Calculated properties

| compound | space group | system | method | remark | result | measured |
|---|---|---|---|---|---|---|
| Cd$_{2}$Ge$_{2}$SbAs$_{3}$ | C2 | - | r²SCAN+rVV10 | - | shear modulus 28 GPa; Young's modulus 73 GPa | - |
| Ta$_{3}$Mn$_{2}$ | P4/mmm | - | r2SCAN | - | density 14.52 g/cm³; energy above competing phases 24 meV/atom; cohesive energy 6.11 eV/atom; states at Fermi level 0.34 per eV per atom | - |
| Li$_{6}$Mn$_{2}$O$_{7}$ | P-1 | - | r2SCAN | - | magnetic moment 0.0 μB/atom | - |
| ReSbO$_{6}$ | P2$_{1}$/m | - | r²SCAN+rVV10 | - | volume 12 Å³/atom | - |
| Hf$_{2}$(CN$_{2}$)N$_{2}$ | P-3m1 | gap: HSE06, wavelength: 589, thickness: 500 | r²SCAN with independent particles and HSE06's gap | - | spread of the onset of absorption between polarisations 0.46 eV; absorption coefficient at 589 nm 0.00 per μm; limiting solar efficiency of a film 500 nm thick 0.0 %; electronic permittivity by independent particles 5.72; Abbe number 23.6 | - |
| Cu2SeBr | I-42d | - | HSE06+D3 | - | volume 21 Å³/atom | - |
| MnVTe$_{3}$ (10-1) surface | P2$_{1}$/m | - | RPBE | - | adsorption energy of H by RPBE 0.50 eV | - |
| Ag2CuPO4 | P1 | (111) surface | r2SCAN | may be polar | surface energy 0.5 J/m2 | - |
| Na$_{4}$Sn$_{3}$S$_{8}$ | C2/c | - | r2SCAN | - | shear modulus 13 GPa; Young's modulus 34 GPa | - |
| Ti$_{6}$CoAs$_{2}$ | P-62m | - | r2SCAN | - | largest atomic moment 0.38 μB; magnetisation 0.00 T; size of the spin polarisation at Fermi level 0.00 %; lead of parallel spins over the best other order -4 meV per magnetic atom | - |
| MgIn2S4 | Fd-3m | - | derived from HSE06, and from the study of self-trapping (r²SCAN+rVV10, with the carrier's self-interaction removed), with any spin-orbit correction | - | computed band gap, with any spin-orbit shift, less the depth of the self-trapped hole's level 2.28 eV | - |
| Bi$_{4}$TeS$_{5}$ (001) surface | C2/m | - | r²SCAN+rVV10 | - | surface energy 0.2 J/m2 | - |
| Ag$_{16}$OsTa$_{15}$O$_{48}$ | R-3 | - | r2SCAN | - | formation energy -2.1 eV/atom | - |
| sigma-phase Ta$_{11}$Pt$_{4}$ (301) surface | - | - | r2SCAN | - | work function 4.1 eV | - |
| chalcopyrite LiGaTe$_{2}$ | I-42d | - | HSE06+D3 | - | computed band gap 2.4 eV | band gap 2.31 eV (chalcopyrite) |
| 413 MAX phase AlTi$_{4}$N$_{3}$ (10-10) surface | - | - | BEEF-vdW, on RPBE's structures | - | adsorption energy of O by BEEF-vdW -2.62 eV | - |
| SnGeS$_{4}$ (110) surface | I-4 | - | r²SCAN+rVV10 | - | ionization potential 6.1 eV | - |
| Lu$_{2}$Mo$_{4}$O$_{15}$ | P2$_{1}$/c | Cu in an interstitial position (Cu$_{\mathrm{i}}$) | r²SCAN, against HSE06's band edges | - | defect's donor level, below the conduction-band bottom 0.30 eV; defect's deepest level, from the nearer band edge 1.95 eV | - |
| Rb2KGdI6 | C2 | (11-2) surface | r²SCAN+rVV10 | perhaps lowered by a distortion | surface energy 0.2 J/m2 | - |
| CuNbO$_{3}$ | Cmcm | - | HSE06 | - | formation energy -1.9 eV/atom | - |
| Na$_{2}$MnO$_{2}$ | C2/c | - | r2SCAN | - | largest atomic moment 3.83 μB; magnetisation 0.00 T; lead of parallel spins over the best other order -127 meV per magnetic atom | - |
| Fe$_{3}$Co$_{7}$ (010) surface | C2/m | - | r2SCAN | - | work function 4.8 eV | - |
| InAl$_{3}$Sb$_{4}$ | P-43m | Pt at the Al position (Pt$_{\mathrm{Al}}$) | the study of a defect (r²SCAN+rVV10, against HSE06's band edges) | - | defect's formation energy in mid-gap, under the growth that favours it 2.80 eV | - |
| Bi$_{2}$MnTe$_{4}$ | R-3m | - | optB88-vdW | - | formation energy -0.2 eV/atom | - |